{"formula": "SnPbZr2O6", "sg": "Pmm2", "xc": "PBE", "lattice constant a [Å]": 4.130, "cell length b [Å]": 8.305, "lattice parameter c [Å]": 4.346, "D_calc [g/cc]": 6.733, "nearest-neighbor distance averaged over all atoms [Å]": 2.130, "minimum distance from Zr to its nearest neighbors [Å]": 1.964}